[r2SCAN meta-GGA] hexagonal Zr-Cu-Al compound Zr4CuAl [P-6m2, no. 187], (11-21) surface: surface energy γ = 1.81 J m⁻²
[r²SCAN with the coupling to phonons] hexagonal Zr3Mo3P2N [P-62m, no. 189]: electronic heat capacity coefficient calculated with r2SCAN, after any correction for spin-orbit interaction = 10.31 mJ/(mol K²)
[r2SCAN meta-GGA] WMn2B4 [Immm], (110) surface: surface energy γ = 2.04 J m⁻²
[Boltzmann equation in r²SCAN, with Cd's mass set to 65.4] monoclinic ordered Mg0.75Cd0.25O [Cm, no. 8], temperature: 300, mass of: Cd, mass: 65.4: coherence fraction κ_C/(κ_P + κ_C) at room temperature from r2SCAN BTE calculations with one element's mass modified = 1.00 %, four-phonon contribution to the total scattering rate of heat-carrying phonons at room temperature with one element's mass modified (BTE, r2SCAN) = 7.0 %, mean free path above which phonons carry half of the heat at room temperature (Boltzmann transport equation, r²SCAN, altered mass for one element) = 30.3 nm, lattice thermal conductivity along the a axis at room temperature from the Boltzmann transport equation in r2SCAN with the atomic mass of one element changed = 21.27 W m⁻¹ K⁻¹, r2SCAN lattice thermal conductivity κ_lat in the b direction at room temperature from the Boltzmann transport equation with one element's mass altered = 29.98 W m⁻¹ K⁻¹, c-axis lattice thermal conductivity at room temperature from the Boltzmann transport equation in r2SCAN with the atomic mass of one element altered = 20.23 W m⁻¹ K⁻¹
[r2SCAN meta-GGA] orthorhombic tungsten osmium boride (W2OsB2) [Pnnm, no. 58], (110) surface: work function Φ = 4.81 eV
[HSE06 hybrid DFT] monoclinic YScO2(O2) [Cm, no. 8]: BTE-calculated κ_latt in the direction of easiest heat flow at room temperature (DFT-HSE06) = 12.80 W m⁻¹ K⁻¹
[Meep, on r²SCAN+U with the gap of HSE06] GaRh2V3O12 [P-1]: extinction ratio of the wire-grid polariser at a wavelength of 248 nm = 14.9 dB, WGP transmission T (λ = 248 nm) = 60 %
[r2SCAN meta-GGA] trigonal Mn-Co compound MnCo5 [P-3m1, no. 164]: magnetization M = 2.14 μ_B/atom
[r2SCAN meta-GGA] θ-TaN [P-6m2]: formation energy = -1.32 eV per atom [measured: TaN (hexagonal): formation enthalpy = -251 kJ/mol (298 K)]
[r2SCAN meta-GGA] orthorhombic magnesium orthosilicate [Cmc2_1, no. 36], (130) surface: IP = 5.56 eV
[r2SCAN meta-GGA] orthorhombic scandium selenide (Sc3Se4) [Cmmm, no. 65]: formation energy = -1.96 eV per atom
[r²SCAN+U] rhombohedral FeV3(PO4)6 [R3, no. 146], (01-12) surface (remark: may be polar): surface energy γ = 0.78 J m⁻²
[derived from AMSET without the carriers' screening of phonons (r²SCAN's bands fitted to HSE06's, with spin-orbit coupling), and from the phonons' Boltzmann equation (r²SCAN+rVV10)] monoclinic Cd3Te2Se [Cc, no. 9]: p-type zT_max at 600 K with κ_lat extrapolated from 300 K = 0.322
[r2SCAN meta-GGA] LiNd2S3 [C2/m]: lowest plasma energy E_p over electric-field directions = 3.52 eV, second-highest principal plasma energy divided by the highest = 0.99, α_sol (flat surface) = 65 %, daylight transmittance at a film thickness of 10 nm = 91 %, plasmonic quality factor −ε_1/ε_2 at 633 nm = 0.00, R at 633 nm = 5 %
[r²SCAN with independent particles and HSE06's gap, at long wavelengths] Mo2Te3Se [P3m1]: zero-frequency birefringence at the independent-particle level = 0.741, long-wavelength refractive index (IPA) = 3.90
[HSE06 hybrid DFT] RbScMo2O8 [P-3m1]: computed band gap = 5.20 eV
[r²SCAN+U] monoclinic zinc nickel tantalum oxide (Zn2NiTa2O8) [C2/c, no. 15]: mean free path at which the normalized cumulative κ_ph reaches 0.5 at room temperature in r²SCAN+U BTE calculations = 51.0 nm, relative weight of four-phonon processes in the scattering of heat-conducting phonons at room temperature (r2SCAN+U Boltzmann transport) = 6.0 %
[r2SCAN meta-GGA] rhombohedral Nb-Cu-Al compound Nb2CuAl3 [R-3m, no. 166], (10-11) surface: surface energy γ = 2.13 J m⁻²
[r²SCAN+rVV10] monoclinic ordered CdGeAs0.5P1.5 [C2, no. 5]: magnetization M = 0.00 μ_B/atom
[r2SCAN meta-GGA] tetragonal Sc5GeS4 [I4/m, no. 87]: rms group velocity of electrons at the Fermi energy = 6.05 10⁵ m/s, ω_p,a = 4.48 eV, intraband plasma frequency for b-axis polarisation = 4.48 eV, ω_p,c = 5.14 eV
[r2SCAN meta-GGA] monoclinic lithium cadmium oxide (Li2Cd2O3) [C2/m, no. 12], (101) surface: surface energy γ = 0.59 J m⁻²
[r2SCAN meta-GGA] NdTb [P63/mmc] (remark: 4f moments left out; the magnetic order is undecided): magnetization M = 0.00 μ_B/atom
[r2SCAN meta-GGA] KCuSn2 [Cmcm]: r2SCAN product λ⟨ω²⟩ of EPC constant and mean square phonon frequency = 46 meV², ω_log (r2SCAN) = 8.9 meV
[G0W0@r²SCAN (with r²SCAN's spin-orbit coupling added)] rhombohedral strontium platinum oxide (Sr4PtO6) [R-3c, no. 167]: computed E_g^dir (G0W0+SOC) = 4.41 eV, computed difference between the direct and fundamental band gaps (G0W0+SOC) = 0.00 eV